When the band of the antisymmetric deformation of CH3 bonded to two Ru (the lower in wavenumber of 2 such; one mode per cell) at the reacting site after the step AlMe3 → AlMe2* + Me* on pristine Ru(0001) (1.0 nm² cell) is calculated with r²SCAN+rVV10 (remark: such values missed their lab check in r2SCAN+rVV10; the product may have lower forms), the harmonic wavenumber is 1262 cm-1 and the harmonic wavenumber with D in place of H is 913 cm-1.
We ran r²SCAN+rVV10 on the band of the O-H stretch of weakly hydrogen-bonded OH bonded to two Hf (one mode per cell) at the reacting site after the step O-H* + SiH3(NSi2H6) → O-SiH3* + disilazane on HfO2(-111) (monoclinic, hydroxylated, terminal OH 2.3/nm², bridging OH 2.3/nm²) (1.3 nm² cell) (remark: such values missed their lab check in r2SCAN+rVV10; the product may have lower forms) and found that its harmonic wavenumber is 3599 cm-1 and its harmonic wavenumber with D in place of H is 2621 cm-1.
We ran rev-vdW-DF2 on the band of the rock of NH2 bonded to Hf and Si (mixed with the Si-N stretch of NH2 bonded to Hf and Si; one mode per cell) at the reacting site before the step N-HfCl(NH2)2* + NH3 → N-Hf(NH2)3* + HCl (earlier: HfCl4 binds at N-H and loses Cl as HCl, then NH3 replaces the grafted group's Cl with NH2, releasing HCl (twice)) on β-Si3N4(0001) with 6.0 NH2 and 6.0 NH per nm² (1.5 nm² cell) (remark: such values missed their lab check in r2SCAN+rVV10; less sure, as it couples to atoms that were held) and found that its harmonic wavenumber is 822 cm-1.
When the band of the bend of OH bonded to Si (one mode per cell) at the reacting site after the step O-H* + Hf(OEt)4 → O-Hf(OEt)3* + EtOH on α-cristobalite SiO2(101) with 4.9 single silanols per nm² (1.6 nm² cell) is calculated with rev-vdW-DF2 (remark: such values missed their lab check in r2SCAN+rVV10; the product may have lower forms), the harmonic wavenumber is 1122 cm-1.
We ran HSE06 at r²SCAN's lattice on Mg on Si's site next to interstitial F in 4H-SiC in P63mc (4H polytype, charge 0, Cs symmetry, local vibrational mode: the 3rd highest of 6, in a phonon gap) (remark: its lab check passed, but had no case like this) and found that its harmonic wavenumber is 713 cm-1.
When the band of the O-H stretch of OH bonded to two Al (the higher in wavenumber of 2 such; 3 modes per cell) at the reacting site before the step Ru(chd)(CO)3 → Ru(chd)(CO)2* + CO (chd = 1,3-cyclohexadiene) on hydroxylated α-Al2O3(0001) (15.3 bridging OH/nm²) (1.4 nm² cell) is calculated with rev-vdW-DF2 (remark: such values missed their lab check in r2SCAN+rVV10), the harmonic wavenumber (intensity-weighted mean) is 3732 cm-1.
When the band of the skeletal bend at CH bonded to two C and Ru (mixed with the bend of CH bonded to two C and Ru; the 2nd highest in wavenumber of 3 such; one mode per cell) at the reacting site after the step Ru(EtCp)2 → C14H17Ru* + H* (Ru(EtCp)2 dissociates at a C-H bond of an ethyl's CH3) on Ir(111) covered by a quarter monolayer of fcc-hollow O in a (2×2) structure (1.0 nm² cell) is calculated with rev-vdW-DF2 (remark: such values missed their lab check in r2SCAN+rVV10; the product may have lower forms), the harmonic wavenumber is 821 cm-1.
When the carbon-carbon pair (C(S)–C(S)) in 2H-WS2 in #194 (2H polytype, at the measured lattice, charge 0, D3h symmetry, local vibrational mode: the 2nd highest of 5, shared by the defect's C and C) is calculated with r2SCAN, the harmonic wavenumber is 697 cm-1 and the harmonic wavenumber (¹³C in place of ¹²C at both of the defect's C) is 671 cm-1.
When the band of the Si-Cl stretch of Cl bonded to Si (one mode per cell) at the reacting site after the step SiHCl3(g) → SiHCl2* + Cl* (at the two atoms of one dimer (bare Si and bare Si)) on Si(001)-2×1 with all other surface sites capped by Cl (2.4 nm² cell) is calculated with r²SCAN+rVV10 (remark: the product may have lower forms), the harmonic wavenumber is 534 cm-1 and the harmonic wavenumber with D in place of H is 534 cm-1.
We ran rev-vdW-DF2 on the band of the bend of OH bonded to Mo (mixed with the torsion of OH bonded to Mo; one mode per cell) at the reacting site after the step O-MoO2Cl* + H2O → O-MoO2(OH)* + HCl (earlier: MoO2Cl2 binds at O-H and loses Cl as HCl) on InGaZnO4 (amorphous, surface OH: 6.9 nm⁻²) (1.2 nm² cell) (remark: such values missed their lab check in r2SCAN+rVV10; one small patch, and a learned potential made the glass; the product may have lower forms) and found that its harmonic wavenumber is 1095 cm-1.
When the phosphorus-beryllium pair (P(In)–Be(In)) in zincblende InP in #216 (charge 0, Cs symmetry, local vibrational mode: the 13th highest of 13 found about its light atoms, mainly a stretch of P-P, in a phonon gap) is calculated with r2SCAN (remark: its lab check passed, but had no case like this; further local modes may be missing), the harmonic wavenumber is 187 cm-1.
When Ga on Hf's site next to Si on Hf's site in HfZrO4 in Pc (polar orthorhombic phase, Hf and Zr in alternate (001) planes, charge -1, C1 symmetry, local vibrational mode: the highest of 3, mainly a stretch of O-Si) is calculated with HSE06 at r²SCAN's lattice (remark: its lab check passed, but had no case like this), the harmonic wavenumber is 916 cm-1.
We ran rev-vdW-DF2 on the band of the O-H stretch of weakly hydrogen-bonded OH bonded to Hf and two La (one mode per cell) at the reacting site after the step O-H* + O-HfCl3* → (O)2HfCl2* + HCl (earlier: HfCl4 binds at O-H and loses Cl as HCl) on La2O3(0001) (hexagonal, hydroxylated, 10.0 OH/nm²) (1.2 nm² cell) (remark: such values missed their lab check in r2SCAN+rVV10; one of several forms of this termination; the product may have lower forms) and found that its harmonic wavenumber is 3546 cm-1.
We ran rev-vdW-DF2 on the band of the scissor of CH2 bonded to two Mo and O (one mode per cell) at the reacting site after the step OMe* → H2C=O* + H* (earlier: OMe is adsorbed alone) on pristine Mo(110) (1.1 nm² cell) (remark: such values missed their lab check in r2SCAN+rVV10; the product may have lower forms) and found that its harmonic wavenumber is 1365 cm-1.
When the nitrogen-chlorine pair (N(O)–Cl(O)) in copper oxide Cu2O in #224 (charge 0, Cs symmetry, local vibrational mode: the 2nd highest of 2 found about its light atoms) is calculated with PBEsol at r²SCAN's lattice (remark: its lab check passed, but had no case like this; the structure may be metastable in r2SCAN; may lie within the host's longitudinal optical band), the harmonic wavenumber is 648 cm-1.
When the band of the symmetric Rh-O stretch of O bonded to C and three Rh (mixed with the skeletal bend at Rh bonded to O and 9 Rh; one mode per cell) at the reacting site before the step OMe* + H* → MeOH (earlier: MeOH dissociates at a bond to H) on pristine Rh(111) (1.0 nm² cell) is calculated with r²SCAN+rVV10 (remark: such values missed their lab check in r2SCAN+rVV10), the harmonic wavenumber is 331 cm-1 and the harmonic wavenumber with D in place of H is 316 cm-1.
When Be on Ga's site next to interstitial Be in wurtzite GaN in P63mc (charge +1, Cs symmetry, local vibrational mode: the 3rd highest of 10) is calculated with RPBE at r²SCAN's lattice (remark: may lie within the host's longitudinal optical band), the harmonic wavenumber is 759 cm-1.
When the hydrogen-boron pair (H(i)–B(Ga)) in ZB GaAs (charge -1, C3v symmetry, local vibrational mode: the highest of 4, mainly a stretch of B-H) is calculated with PBEsol at r²SCAN's lattice, the harmonic wavenumber (64-site cell, one k-point) is 2325 cm-1.
When Si on Sb's site next to interstitial H in zinc-blende GaSb in F-43m (charge 0, C3v symmetry, local vibrational mode: the 3rd highest of 4, 2-fold degenerate) is calculated with r2SCAN, the harmonic wavenumber is 356 cm-1, the harmonic wavenumber (64-site cell, one k-point) is 359 cm-1 and the harmonic wavenumber (³⁰Si in place of ²⁸Si at the defect's Si) is 348 cm-1.
When the band of the antisymmetric C-H stretch of CH3 bonded to Si and W (2 modes per cell) at the reacting site after the step SiMe3(NMe2) → SiMe3* + NMe2* on pristine W(110) (1.1 nm² cell) is calculated with r²SCAN+rVV10 (remark: such values missed their lab check in r2SCAN+rVV10; the product may have lower forms), the harmonic wavenumber (intensity-weighted mean) is 3100 cm-1, the anharmonic wavenumber (Morse estimate) is 2968 cm-1 and the harmonic wavenumber with D in place of H is 2298 cm-1.
When the oxygen-tungsten pair (O(i)–W(In)) in cubic In2O3 (charge +1, C1 symmetry, local vibrational mode: the 2nd highest of 5) is calculated with RPBE at r²SCAN's lattice (remark: its lab check passed, but had no case like this), the harmonic wavenumber is 726 cm-1.